First-principles data

reaction Ru(C2H5)Cp(CO)2* → Ru(C2H5)(CO)2* + (Cp)* on Ru(0001); harmonic transition-state theory on RPBE//rev-vdW-DF2 (remark: DFT didn't follow the whole path); log10 of the forward rate coefficient in s⁻¹ at 200 °C 6.8; log10 of the forward rate coefficient in s⁻¹ at 300 °C 7.9; log10 of the forward rate coefficient in s⁻¹ at 400 °C 8.7; log10 of the reverse reaction rate per site in s⁻¹ at unit coverages and 300 °C -5.8; log10 of the probability of reaction per surface impingement from the gas at 300 °C -8.7
C2H4* → 2 CH2* on Al-terminated Al3Ti(110); optB88-vdW//rev-vdW-DF2 (remark: not checked against measurements); ΔE_rxn (species adsorbed separately) -0.28 eV
gas-phase reaction BBr3(AsH3) → BBr3 + AsH3; PBE0-D3(BJ) (remark: this method missed its lab check); BDE at 298 K 23.3 kJ/mol; ΔrS(298 K, 1 bar) 149 J/(mol K)
Ir_3 cluster supported on a WSe2 monolayer, without surface reaction; rev-vdW-DF2 (remark: the same calculation in r2SCAN+rVV10 missed its lab check; the flat form isn't level); energy of the heaped or upright form less the flat-lying form -0.57 eV
an O vacancy in a stack of amorphous HfO2 between TiN(001) electrodes, 4.3 Å from the electrode's outer plane at interface 1, in the amorphous HfO2, at a site bonded to 2 Hf, 8.6×10¹³ per cm²; r2SCAN (remark: one site in one model; only metastable here); defect-to-electrode electron transfer (Bader charge analysis) 0.46; shortest distance across the vacancy, Hf-Hf 3.69 Å
GaAs (001) (clean, c(4x4) beta reconstruction), reaction PH3(g) → PH2* + H* (dissociative adsorption) at the two atoms of one dimer (bare As and bare As), the block's central dimer, A_cell = 1.28 nm²; transition-state theory on r2SCAN+rVV10 (remark: this method missed its lab check on barriers); log10 of the gas-surface reaction rate in s⁻¹ per free site at a reactant gas pressure of 1 Torr and 400 °C -9.5; log10 of the gas-surface reaction rate in s⁻¹ per free site at a reactant gas pressure of 1 Torr and 550 °C -7.2; log10 of the gas-surface reaction rate in s⁻¹ per free site at a reactant gas pressure of 1 Torr and 700 °C -5.6; log10 of the rate constant in s⁻¹ from the adsorbed state at 400 °C -2.0; log10 of the rate constant in s⁻¹ from the adsorbed state at 550 °C 0.5
Ga_In in free-standing monolayer InSe; HSE06; thermodynamically stable charge state with the Fermi level at mid-gap 0.00 e; exclusively stable charge state 0.00 e
an isolated pair of neutral B and Os atoms, lowest electronic state found, positive if the Os end is positive; scalar-relativistic r2SCAN; electric dipole moment μ(r = 1.1 Å) 1.79 D; electric dipole moment μ(r = 1.2 Å) 2.24 D; electric dipole moment μ(r = 1.3 Å) 2.51 D; electric dipole moment μ(r = 1.4 Å) 2.62 D; electric dipole moment μ(r = 1.5 Å) 2.18 D
amorphous SiO2 surface bearing 4.1 OH groups per nm², reaction O-H* + Ru(tmm)(CO)3 → O-Ru(CO)3(tmm·H)* (Ru(tmm)(CO)3 = tricarbonyl(trimethylenemethane)ruthenium) at a full inhibitor layer of tris(dimethylamino)(methyl)silane (bound by SiMe(NMe2)3 + H* → SiC5H15N2* + C2H7N; 1.4 per nm²), less one molecule per cell,, 1.45 nm² periodic slab, gas held at 10 Pa; transition-state theory on HSE06-D3(BJ)//r2SCAN+rVV10 (remark: not checked against measurements; one patch of a glass that a learned potential made; the slab has a lower form; with estimated vibrations); Arrhenius Ea of the reaction from the adsorbed state at 250 °C 1.05 eV; log10 of the surface reaction rate constant relative to the adsorbed state, k in s⁻¹, T = 250 °C 2.2; log10 of the reverse rate constant in s⁻¹ at 250 °C -0.2; log10(forward TOF / s⁻¹) at 250 °C, without the back reaction -4.1
CH2N(ads) → CH2(ads) + N(ads) on NiSi(111) with mixed Ni/Si termination; r2SCAN+rVV10//rev-vdW-DF2 (remark: the same calculation in rev-vdW-DF2 missed its lab check); Ea from the adsorbed reactant 1.64 eV
interstitial Li atom in low-density a-SiO2, charge state q = +1, arithmetic mean over cells; HSE06 on r2SCAN geometries (remark: not checked against measurements; the glass is a bond-switching model); barrier to diffuse 10 Å from its lowest-energy site 0.64 eV
aqueous-phase [La(OH)(H2O)7]2+, triangular dodecahedron, spin multiplicity 1; ωB97M-V/SMD//B3LYP-D4 with no outer waters; E_HOMO -10.230 eV; energy of the lowest unoccupied molecular orbital (which may be diffuse) 0.257 eV; implicit solvation energy -1000.2 kJ/mol; dipole moment in the center-of-mass frame 14.01 D
reaction Mo(PhEt)2* → Mo(cyclo[C(CHCH3)CHCHCHCHCH])(PhEt)* + H* on Mo(110) precovered with 4.6 NH per nm², 1.75 nm² cell, PhEt: ethylbenzene; optB88-vdW//rev-vdW-DF2 (remark: the same calculation in rev-vdW-DF2 missed its lab check on clean surfaces' barriers); Ea from the adsorbed reactant 0.25 eV; difference in gas-referenced transition-state energy between the covered and clean surfaces (covered − clean) 0.80 eV
NH3* + Cl* → NH2* + HCl* on Si-terminated tetragonal MoSi2(112); harmonic transition-state theory on rev-vdW-DF2 (remark: this method missed its lab check on barriers); log10 of the reverse reaction rate per site in s⁻¹ at unit coverages and 300 °C 12.5
wurtzite AlN with Mg on 4.17% of the cation sites and Ti on 4.17% of the cation sites, stress-free, one quasi-random Al44Mg2Ti2N48 cell, single domain; r2SCAN+rVV10 (remark: this method missed its lab check); d33 6.1 pm/V; d31 -2.4 pm/V; d15 -2.5 pm/V; d33,f of a substrate-clamped film along the c axis 4.58 pm/V
MeNH2 adsorbed on Si(111), with one H on each top Si atom, molecular adsorption, coverage 0.87 nm⁻²; CCSD(T)-corrected RPA+rSE//r2SCAN+rVV10 (remark: not checked against measurements); ΔE_ads (negative means binding) -0.21 eV
aqueous conversion of [In(C3H7NO2)(OH)(H2O)4]²⁺ (octahedral, singlet, ligand bound by 1 carboxyl O, protonated at amine N) to [In(C3H7NO2)(OH)(H2O)3]²⁺ (octahedral, singlet, ligand bound by 2 carboxyl O, protonated at amine N), balanced by liquid water; ligand, in any protonation state: β-alaninate; ωB97M-V/SMD//B3LYP-D4 with no outer waters (remark: not checked against measurements); ΔG° at 25 °C 1.2 kJ/mol
Zr_Mo in free-standing monolayer 2H-MoTe2; r2SCAN+rVV10; thermodynamically stable charge state with the Fermi level at mid-gap -1 e
P42/nmc-phase Hf0.5Zr0.5O2 whose cation sites are 3.12% Be and whose O sites are 1.56% vacant, the vacancies compensating the dopant, cell and ions relaxed to zero stress, single Zr16Hf15BeO63 SQS cell; r2SCAN+rVV10 (remark: the tetragonal cell is distorted, and is tetragonal only on average; the cell is held, and may deform if free); effective polar-mode frequency 219 cm^-1
trigonal Ta2N (ditantalum nitride) (space group P-31m, no. 162), silicon diffusing by the vacancy mechanism, Ta-site substitutional–vacancy pair, vacancy also on the Ta site; optB86b-vdW on r2SCAN geometries (remark: not checked against measurements); solute–vacancy binding enthalpy at 0 K (positive when the pair is bound) 1.09 eV
substitutional fluorine impurity (F_O) in amorphous In-Ga-Zn-O of composition In:Ga:Zn = 5:1:6, O site with Zn–O bonds of 1.97 and 2.33 Å and In–O bonds of 2.05 and 2.12 Å before substitution; r2SCAN (remark: a learned potential made the glass; not checked against measurements; one site in one model); ΔE_rxn of O vacancy filling (½F2 reference, charge 0 → +1, EF = EC, negative when favored) -4.46 eV; ΔE_rxn of O vacancy filling (½F2 reference, charge +2 → +1, EF = EC, negative when favored) -3.94 eV
protonolysis reaction MoO2I2(g) + HCOOH(g) → MoO2(HCOO)I(g) + HI(g); CCSD(T)//ωB97X-D3(BJ) (remark: the same calculation in ωB97M-V missed its lab check on activation energies; its basis overbinds saddles with such heavy atoms, so the barrier is probably too low); ΔH‡(298 K) relative to separated reactants on the singlet surface 49.0 kJ/mol
organosilicate glass (SiCOH) with 25% of the bridging O atoms replaced by CH2 (Si32C16O48H32 supercell), one H2O molecule, one simulation cell's bottleneck, Si9C3O6 ring, centered 0.74 Å from the closest atom of the pristine glass, closest contact H···H = 1.85 Å; r2SCAN+rVV10 (remark: not checked against measurements; the glass is a bond-switching model); energy barrier for permeation from the gas phase to the highest saddle point on the most favourable path through the glass 0.37 eV; diffusion barrier (highest point on the lowest-barrier path through the glass, relative to the lowest-energy site) 0.95 eV; zero-point energy (ZPE) correction to the energy barrier for permeation 0.09 eV
surface reaction MoO2Cl2_ads + Si_ads → MoO2Cl_ads + SiCl_ads on Si-terminated Mo5Si3(110); optB88-vdW//rev-vdW-DF2 (remark: this method puts whole depositions too far uphill); ΔE_rxn (species adsorbed separately) -0.73 eV